With r²SCAN+rVV10, we obtain for Bi replacing Ba at the 180° (100) DW in tetragonal-phase BaTiO₃ (coherently strained on SrTiO₃, defect in the +1 charge state at (0, 0, 0) of the non-polar reference cell, areal defect density on the wall 1/65 Å⁻², flat-wall migration) (remark: not checked against measurements; the defect partly reverses its neighbours; uncorrected for its images' field, which can attract the wall) an activation energy of the single wall step that crosses the defect, taken in the easier direction of 0.143 eV, a migration barrier for the domain-wall step through the defect, harder direction of 0.521 eV, an overall activation energy for the domain wall to cross the defect, easier direction of 0.523 eV and a ΔE_barrier for the DW to pass the defect, overall, harder direction of 0.523 eV.
Calculations on a substitutional Sc atom occupying the Li site at the (112̄0) wall between 180° domains in R3c LiNbO₃ (Y wall, q = +2, defect at rhombohedral fractional coordinates (0.25, 0.25, 0.25) of the non-polar parent, wall area per defect 82 Å²) with LDA on r²SCAN+rVV10 geometries (remark: not checked against measurements; uncorrected for its images' field, which can attract the wall) yield an activation energy of the single wall step that crosses the defect, taken in the easier direction of 0.559 eV, a migration barrier for the domain-wall step through the defect, harder direction of 0.581 eV, an overall activation energy for the domain wall to cross the defect, easier direction of 0.636 eV and a ΔE_barrier for the DW to pass the defect, overall, harder direction of 0.656 eV.
With r²SCAN+rVV10, we obtain for Gd in place of Hf at the 180° domain wall on (100) in polar orthorhombic (Pca21) HfO2 (with the tetragonal pattern reversed and the polar layers in register, charge -1, defect at (0, 0, 0) of the non-polar parent's cell, one defect per 51 Å² of wall, wall moving with oxygen crossing the cation plane) (remark: not checked against measurements; uncorrected for its images' field, which can attract the wall) an activation energy of the single wall step that crosses the defect, taken in the easier direction of 0.026 eV, a migration barrier for the domain-wall step through the defect, harder direction of 0.243 eV, an overall activation energy for the domain wall to cross the defect, easier direction of 0.358 eV and a ΔE_barrier for the DW to pass the defect, overall, harder direction of 0.359 eV.
With r²SCAN+rVV10, we obtain for Al substituting for Hf at the 180° domain wall on (100) in ferroelectric orthorhombic (Pca2_1) Hf₀.₅Zr₀.₅O₂ (same tetragonal pattern in both domains, no polar-layer offset, cation species alternating by plane along [001], defect charge -1, site (0, 0, 0) of the nonpolar parent cell, wall area per defect 51 Å², wall moving by the shift-inside path (O stays within its cation tetrahedron)) (remark: not checked against measurements; the fixed cell favours places midway through a step; depends on the cell's width; uncorrected for its images' field, which can attract the wall) an activation energy of the single wall step that crosses the defect, taken in the easier direction of 0.097 eV, a migration barrier for the domain-wall step through the defect, harder direction of 0.097 eV, an overall activation energy for the domain wall to cross the defect, easier direction of 0.295 eV and a ΔE_barrier for the DW to pass the defect, overall, harder direction of 0.328 eV.
With PBEsol on r²SCAN+rVV10 geometries, we obtain for Ta in place of Nb at the 180° domain wall on (11-20) in R3c LiNbO3 (the Y wall, charge 0, defect at (0, 0, 0) of the non-polar parent's rhombohedral cell, one defect per 82 Å² of wall) (remark: not checked against measurements) an activation energy of the single wall step that crosses the defect, taken in the easier direction of 0.145 eV, a migration barrier for the domain-wall step through the defect, harder direction of 0.146 eV, an overall activation energy for the domain wall to cross the defect, easier direction of 0.204 eV, a ΔE_barrier for the DW to pass the defect, overall, harder direction of 0.205 eV and a pristine-wall migration barrier for the same area of wall of 0.172 eV.
With r²SCAN+rVV10, we obtain for Al on the Zn site at the 180° domain boundary on the (112̄0) plane in wurtzite ZnO ((11-20) armchair IDB, defect in the +1 charge state, 116 Å² of wall per defect, wall constrained to stay flat while moving) (remark: not checked against measurements; uncorrected for its images' field, which can attract the wall) an activation energy of the single wall step that crosses the defect, taken in the easier direction of 1.121 eV, a migration barrier for the domain-wall step through the defect, harder direction of 1.122 eV, an overall activation energy for the domain wall to cross the defect, easier direction of 1.140 eV and a ΔE_barrier for the DW to pass the defect, overall, harder direction of 1.141 eV.
With r²SCAN+rVV10, we obtain for Mn replacing Ti at the 180° (100) DW in tetragonal-phase BaTiO₃ (coherently strained on SrTiO₃, defect in the 0 charge state at (0.5, 0.5, 0.5) of the non-polar reference cell, areal defect density on the wall 1/65 Å⁻², flat-wall migration) (remark: not checked against measurements) an activation energy of the single wall step that crosses the defect, taken in the easier direction of 0.314 eV, a migration barrier for the domain-wall step through the defect, harder direction of 0.314 eV, an overall activation energy for the domain wall to cross the defect, easier direction of 0.314 eV, a ΔE_barrier for the DW to pass the defect, overall, harder direction of 0.314 eV and a pristine-wall migration barrier for the same area of wall of 0.296 eV.
With r²SCAN+rVV10, we obtain for a vacancy of O at the 180° domain wall on (10-10) in wurtzite ZnO (the zigzag inversion boundary IDB*, charge 0, one defect per 101 Å² of wall, wall moving held flat) (remark: not checked against measurements) an activation energy of the single wall step that crosses the defect, taken in the easier direction of 1.421 eV, a migration barrier for the domain-wall step through the defect, harder direction of 1.462 eV, an overall activation energy for the domain wall to cross the defect, easier direction of 1.596 eV, a ΔE_barrier for the DW to pass the defect, overall, harder direction of 1.597 eV and a pristine-wall migration barrier for the same area of wall of 1.500 eV.
With HSE06 on r²SCAN+rVV10 geometries, we obtain for a vacancy of Al paired with O in place of N at the 180° domain wall on (10-10) in wurtzite AlN (the zigzag inversion boundary IDB*, charge -2, defect at (0.333, 0.667, 0) and (0.333, 0.667, -0.5) of the non-polar parent's cell, one defect per 93 Å² of wall, wall moving held flat) (remark: not checked against measurements; the defect partly reverses its neighbours; uncorrected for its images' field, which can attract the wall) an activation energy of the single wall step that crosses the defect, taken in the easier direction of 1.781 eV, a migration barrier for the domain-wall step through the defect, harder direction of 2.242 eV, an overall activation energy for the domain wall to cross the defect, easier direction of 3.387 eV and a ΔE_barrier for the DW to pass the defect, overall, harder direction of 4.230 eV.
Calculations on B on the Al site at the 180° domain boundary on the (213̄0) plane in wurtzite AlN (IDB* with kinks 2.5 u.c. apart, migration step = shift of the existing kinks, q = 0, A_wall = 123 Å² per defect) with r²SCAN on r²SCAN+rVV10 geometries (remark: not checked against measurements) yield an activation energy of the single wall step that crosses the defect, taken in the easier direction of 1.245 eV, a migration barrier for the domain-wall step through the defect, harder direction of 1.245 eV, an overall activation energy for the domain wall to cross the defect, easier direction of 1.742 eV, a ΔE_barrier for the DW to pass the defect, overall, harder direction of 1.743 eV and a pristine-wall migration barrier for the same area of wall of 1.519 eV.
Calculations on Sr substituting for Hf at the 180° domain wall on (100) in ferroelectric orthorhombic (Pca2_1) Hf₀.₅Zr₀.₅O₂ (with the tetragonal pattern reversed and the polar layers in register, cations ordered in planes that alternate along c, charge -2, defect at (0, 0, 0) of the non-polar parent's cell, one defect per 51 Å² of wall, wall moving with oxygen crossing the cation plane) with PBEsol on r²SCAN+rVV10 geometries (remark: not checked against measurements; uncorrected for its images' field, which can attract the wall) yield an activation energy of the single wall step that crosses the defect, taken in the easier direction of 0.070 eV, a migration barrier for the domain-wall step through the defect, harder direction of 0.293 eV, an overall activation energy for the domain wall to cross the defect, easier direction of 0.424 eV and a ΔE_barrier for the DW to pass the defect, overall, harder direction of 0.472 eV.
With HSE06 on r²SCAN+rVV10 geometries, we obtain for Hi⁺ bonded to O at the 180° domain boundary on the (100) plane in polar Pca2₁ ZrO₂ (defect of charge +1 at the 3-coordinated O site (0.25, 0.75, 0.25) in paraelectric parent coordinates, one per 51 Å² of wall, tetragonal pattern unreversed, polar layers unshifted, oxygen staying within its cation tetrahedron as the wall advances) (remark: not checked against measurements; the fixed cell favours places midway through a step; depends on the cell's width; a lower path may be missing; uncorrected for its images' field, which can attract the wall) an activation energy of the single wall step that crosses the defect, taken in the easier direction of 0.543 eV, a migration barrier for the domain-wall step through the defect, harder direction of 0.675 eV, an overall activation energy for the domain wall to cross the defect, easier direction of 0.707 eV and a ΔE_barrier for the DW to pass the defect, overall, harder direction of 0.715 eV.
With r²SCAN on r²SCAN+rVV10 geometries, we obtain for N in place of O at the 180° domain wall on (100) in tetragonal PbTiO3 (with a and b clamped to SrTiO3, charge -1, defect at (0.5, 0.5, 0) of the non-polar parent's cell, one defect per 65 Å² of wall, wall moving held flat) (remark: not checked against measurements; uncorrected for its images' field, which can attract the wall) an activation energy of the single wall step that crosses the defect, taken in the easier direction of 0.244 eV, a migration barrier for the domain-wall step through the defect, harder direction of 0.244 eV, an overall activation energy for the domain wall to cross the defect, easier direction of 0.482 eV and a ΔE_barrier for the DW to pass the defect, overall, harder direction of 0.483 eV.
With r²SCAN+rVV10, we obtain for Ta in place of Hf paired with N in place of O at the 180° domain wall on (010) in polar orthorhombic (Pca21) HfO2 (for a complex in the 0 charge state at (0, 0, 0) and (0.25, -0.25, -0.25) of the nonpolar parent cell, one per 53 Å² of wall, 3-fold oxygen site, tetragonal distortion inverted, polar layers in registry, Pbca-like wall advancing as O moves through the cation plane) (remark: not checked against measurements) an activation energy of the single wall step that crosses the defect, taken in the easier direction of 0.862 eV, a migration barrier for the domain-wall step through the defect, harder direction of 1.224 eV, an overall activation energy for the domain wall to cross the defect, easier direction of 0.862 eV, a ΔE_barrier for the DW to pass the defect, overall, harder direction of 1.260 eV and a pristine-wall migration barrier for the same area of wall of 0.826 eV.
With LDA on r²SCAN+rVV10 geometries, we obtain for Lu on the Al site at the 180° domain boundary on the (101̄0) plane in wurtzite AlN (IDB* zigzag inversion boundary, net charge 0 on the defect, defect density on the wall 1 per 93 Å², wall moving as a whole flat front) (remark: not checked against measurements) an activation energy of the single wall step that crosses the defect, taken in the easier direction of 3.039 eV, a migration barrier for the domain-wall step through the defect, harder direction of 3.141 eV, an overall activation energy for the domain wall to cross the defect, easier direction of 3.100 eV, a ΔE_barrier for the DW to pass the defect, overall, harder direction of 3.141 eV and a pristine-wall migration barrier for the same area of wall of 2.976 eV.
Calculations on W substituting for Hf at the 180° domain wall on (010) in ferroelectric orthorhombic (Pca2_1) HfO₂ (tetragonal mode in phase across the wall, in-register polar layers, +2 charge state, defect position (0, 0, 0) in nonpolar parent cell units, one defect every 53 Å² of wall, non-crossing wall motion (O within its cation tetrahedron)) with PBEsol on r²SCAN+rVV10 geometries (remark: not checked against measurements; uncorrected for its images' field, which can attract the wall) yield an activation energy of the single wall step that crosses the defect, taken in the easier direction of 0.440 eV, a migration barrier for the domain-wall step through the defect, harder direction of 0.663 eV, an overall activation energy for the domain wall to cross the defect, easier direction of 0.811 eV and a ΔE_barrier for the DW to pass the defect, overall, harder direction of 0.812 eV.
Calculations on Y on the Ga site at the 180° domain boundary on the (213̄0) plane in wurtzite GaN (IDB* with kinks 2.5 u.c. apart, migration step = shift of the existing kinks, q = 0, A_wall = 87 Å² per defect) with HSE06 on r²SCAN+rVV10 geometries (remark: not checked against measurements) yield an activation energy of the single wall step that crosses the defect, taken in the easier direction of 0.854 eV, a migration barrier for the domain-wall step through the defect, harder direction of 0.869 eV, an overall activation energy for the domain wall to cross the defect, easier direction of 1.285 eV, a ΔE_barrier for the DW to pass the defect, overall, harder direction of 1.369 eV and a pristine-wall migration barrier for the same area of wall of 1.137 eV.
Calculations on Sc on the Al site at the 180° domain boundary on the (101̄0) plane in wurtzite AlN (IDB* zigzag inversion boundary, net charge 0 on the defect, defect density on the wall 1 per 93 Å², wall moving as a whole flat front) with r²SCAN+rVV10 (remark: not checked against measurements) yield an activation energy of the single wall step that crosses the defect, taken in the easier direction of 3.077 eV, a migration barrier for the domain-wall step through the defect, harder direction of 3.199 eV, an overall activation energy for the domain wall to cross the defect, easier direction of 3.190 eV, a ΔE_barrier for the DW to pass the defect, overall, harder direction of 3.203 eV and a pristine-wall migration barrier for the same area of wall of 3.109 eV.
With r²SCAN on r²SCAN+rVV10 geometries, we obtain for Fe replacing Ti at the 180° (100) DW in tetragonal-phase BaTiO₃ (coherently strained on SrTiO₃, defect in the -1 charge state at (0.5, 0.5, 0.5) of the non-polar reference cell, areal defect density on the wall 1/65 Å⁻², flat-wall migration) (remark: not checked against measurements; uncorrected for its images' field, which can attract the wall) an activation energy of the single wall step that crosses the defect, taken in the easier direction of 0.180 eV, a migration barrier for the domain-wall step through the defect, harder direction of 0.180 eV, an overall activation energy for the domain wall to cross the defect, easier direction of 0.322 eV and a ΔE_barrier for the DW to pass the defect, overall, harder direction of 0.322 eV.
With HSE06 on r²SCAN+rVV10 geometries, we obtain for Si on the Al site at the 180° domain boundary on the (213̄0) plane in wurtzite AlN (IDB* with kinks 2.5 u.c. apart, migration step = shift of the existing kinks, q = +1, A_wall = 123 Å² per defect) (remark: not checked against measurements; uncorrected for its images' field, which can attract the wall) an activation energy of the single wall step that crosses the defect, taken in the easier direction of 1.685 eV, a migration barrier for the domain-wall step through the defect, harder direction of 1.686 eV, an overall activation energy for the domain wall to cross the defect, easier direction of 1.686 eV and a ΔE_barrier for the DW to pass the defect, overall, harder direction of 1.750 eV.
With HSE06 on r²SCAN+rVV10 geometries, we obtain for Y in place of Al at the 180° domain wall on (21-30) in wurtzite AlN (an IDB* with a kink every 2½ cells, whose step moves those kinks, charge 0, one defect per 82 Å² of wall) (remark: not checked against measurements) an activation energy of the single wall step that crosses the defect, taken in the easier direction of 0.791 eV, a migration barrier for the domain-wall step through the defect, harder direction of 0.823 eV, an overall activation energy for the domain wall to cross the defect, easier direction of 1.167 eV, a ΔE_barrier for the DW to pass the defect, overall, harder direction of 1.191 eV and a pristine-wall migration barrier for the same area of wall of 1.011 eV.
With HSE06 on r²SCAN+rVV10 geometries, we obtain for F in place of O at the 180° domain wall on (100) in tetragonal PbTiO3 (with a and b clamped to SrTiO3, charge +1, defect at (0, 0.5, 0.5) of the non-polar parent's cell, one defect per 65 Å² of wall, wall moving held flat) (remark: not checked against measurements; uncorrected for its images' field, which can attract the wall; may not be converged with the cell's length) an activation energy of the single wall step that crosses the defect, taken in the easier direction of 0.392 eV, a migration barrier for the domain-wall step through the defect, harder direction of 0.463 eV, an overall activation energy for the domain wall to cross the defect, easier direction of 0.504 eV and a ΔE_barrier for the DW to pass the defect, overall, harder direction of 0.505 eV.
With LDA on r²SCAN+rVV10 geometries, we obtain for Hf substituting for Zr at the 180° domain wall on (100) in ferroelectric orthorhombic (Pca2_1) Hf₀.₅Zr₀.₅O₂ (same tetragonal pattern in both domains, no polar-layer offset, cation species alternating by plane along [001], defect charge 0, site (0.5, 0, 0.5) of the nonpolar parent cell, wall area per defect 51 Å², wall moving by the shift-inside path (O stays within its cation tetrahedron)) (remark: not checked against measurements; the fixed cell favours places midway through a step; depends on the cell's width) an activation energy of the single wall step that crosses the defect, taken in the easier direction of 0.312 eV, a migration barrier for the domain-wall step through the defect, harder direction of 0.312 eV, an overall activation energy for the domain wall to cross the defect, easier direction of 0.312 eV and a ΔE_barrier for the DW to pass the defect, overall, harder direction of 0.312 eV.
Calculations on Sc on the Ga site at the 180° domain boundary on the (213̄0) plane in wurtzite GaN (IDB* with kinks 2.5 u.c. apart, migration step = shift of the existing kinks, q = 0, A_wall = 87 Å² per defect) with LDA on r²SCAN+rVV10 geometries (remark: not checked against measurements) yield an activation energy of the single wall step that crosses the defect, taken in the easier direction of 0.936 eV, a migration barrier for the domain-wall step through the defect, harder direction of 0.940 eV, an overall activation energy for the domain wall to cross the defect, easier direction of 1.292 eV, a ΔE_barrier for the DW to pass the defect, overall, harder direction of 1.319 eV and a pristine-wall migration barrier for the same area of wall of 1.146 eV.
With r²SCAN on r²SCAN+rVV10 geometries, we obtain for a proton bound to O at the 180° domain wall on (100) in tetragonal PbTiO3 (coherently strained on SrTiO₃, defect in the +1 charge state at (0.5, 0, 0.5) of the non-polar reference cell, areal defect density on the wall 1/65 Å⁻², flat-wall migration) (remark: not checked against measurements; uncorrected for its images' field, which can attract the wall) an activation energy of the single wall step that crosses the defect, taken in the easier direction of 0.452 eV, a migration barrier for the domain-wall step through the defect, harder direction of 0.452 eV, an overall activation energy for the domain wall to cross the defect, easier direction of 0.571 eV and a ΔE_barrier for the DW to pass the defect, overall, harder direction of 0.572 eV.
Calculations on Sc substituting for Al paired with O substituting for N at the 180° domain wall on (101̄0) in wurtzite AlN (inversion domain boundary of zigzag IDB* type, charge state +1, defect occupying (0.333, 0.667, 0) and (0.333, 0.667, -0.5) in paraelectric-cell coordinates, wall area per defect 93 Å², wall advancing as a flat plane) with r²SCAN+rVV10 (remark: not checked against measurements; uncorrected for its images' field, which can attract the wall) yield an activation energy of the single wall step that crosses the defect, taken in the easier direction of 3.248 eV, a migration barrier for the domain-wall step through the defect, harder direction of 3.434 eV, an overall activation energy for the domain wall to cross the defect, easier direction of 3.434 eV and a ΔE_barrier for the DW to pass the defect, overall, harder direction of 3.451 eV.
With r²SCAN+rVV10, we obtain for Zr substituting for Hf at the 180° domain wall on (010) in ferroelectric orthorhombic (Pca2_1) HfO₂ (with the tetragonal pattern reversed and the polar layers in register, which is locally Pbca, charge 0, defect at (0, 0, 0) of the non-polar parent's cell, one defect per 53 Å² of wall, wall moving with oxygen staying in its cation tetrahedron) (remark: not checked against measurements) an activation energy of the single wall step that crosses the defect, taken in the easier direction of 2.111 eV, a migration barrier for the domain-wall step through the defect, harder direction of 2.117 eV, an overall activation energy for the domain wall to cross the defect, easier direction of 2.125 eV, a ΔE_barrier for the DW to pass the defect, overall, harder direction of 2.126 eV and a pristine-wall migration barrier for the same area of wall of 2.124 eV.
Calculations on B on the Ga site at the 180° domain boundary on the (213̄0) plane in wurtzite GaN (IDB* with kinks 2.5 u.c. apart, migration step = shift of the existing kinks, q = 0, A_wall = 87 Å² per defect) with r²SCAN on r²SCAN+rVV10 geometries (remark: not checked against measurements) yield an activation energy of the single wall step that crosses the defect, taken in the easier direction of 0.947 eV, a migration barrier for the domain-wall step through the defect, harder direction of 0.948 eV, an overall activation energy for the domain wall to cross the defect, easier direction of 1.405 eV, a ΔE_barrier for the DW to pass the defect, overall, harder direction of 1.405 eV and a pristine-wall migration barrier for the same area of wall of 1.135 eV.
Calculations on Y substituting for Zr at the 180° domain wall on (100) in ferroelectric orthorhombic (Pca2_1) ZrO₂ (with the tetragonal pattern reversed and the polar layers in register, charge -1, defect at (0, 0, 0) of the non-polar parent's cell, one defect per 51 Å² of wall, wall moving with oxygen crossing the cation plane) with r²SCAN+rVV10 (remark: not checked against measurements; uncorrected for its images' field, which can attract the wall) yield an activation energy of the single wall step that crosses the defect, taken in the easier direction of 0.031 eV, a migration barrier for the domain-wall step through the defect, harder direction of 0.162 eV, an overall activation energy for the domain wall to cross the defect, easier direction of 0.201 eV and a ΔE_barrier for the DW to pass the defect, overall, harder direction of 0.212 eV.
With PBEsol on r²SCAN+rVV10 geometries, we obtain for a vacancy of N at the 180° domain wall on (10-10) in wurtzite AlN (the zigzag inversion boundary IDB*, at +4% biaxial strain across the polar axis, charge +1, one defect per 94 Å² of wall, wall moving held flat) (remark: not checked against measurements; uncorrected for its images' field, which can attract the wall) an activation energy of the single wall step that crosses the defect, taken in the easier direction of 1.527 eV, a migration barrier for the domain-wall step through the defect, harder direction of 1.673 eV, an overall activation energy for the domain wall to cross the defect, easier direction of 1.903 eV and a ΔE_barrier for the DW to pass the defect, overall, harder direction of 1.917 eV.
With r²SCAN on r²SCAN+rVV10 geometries, we obtain for a substitutional Hf atom occupying the Nb site at the (112̄0) wall between 180° domains in R3c LiNbO₃ (Y wall, q = -1, defect at rhombohedral fractional coordinates (0, 0, 0) of the non-polar parent, wall area per defect 82 Å²) (remark: not checked against measurements; uncorrected for its images' field, which can attract the wall) an activation energy of the single wall step that crosses the defect, taken in the easier direction of 0.141 eV, a migration barrier for the domain-wall step through the defect, harder direction of 0.142 eV, an overall activation energy for the domain wall to cross the defect, easier direction of 0.308 eV and a ΔE_barrier for the DW to pass the defect, overall, harder direction of 0.308 eV.
With r²SCAN+rVV10, we obtain for a substitutional Zn atom occupying the Li site at the (112̄0) wall between 180° domains in R3c LiNbO₃ (Y wall, q = +1, defect at rhombohedral fractional coordinates (0.25, 0.25, 0.25) of the non-polar parent, wall area per defect 82 Å²) (remark: not checked against measurements; uncorrected for its images' field, which can attract the wall) an activation energy of the single wall step that crosses the defect, taken in the easier direction of 0.222 eV, a migration barrier for the domain-wall step through the defect, harder direction of 0.241 eV, an overall activation energy for the domain wall to cross the defect, easier direction of 0.275 eV and a ΔE_barrier for the DW to pass the defect, overall, harder direction of 0.281 eV.